C4H7NO4 (P21); r²SCAN+rVV10 shifted to the HSE06 gap; real part of the refractive index for E ∥ b at 589 nm 1.53; index of refraction at 589 nm for light polarized 5° from the c-axis 1.64; index of refraction at 589 nm approximately perpendicular to the bc-plane 1.71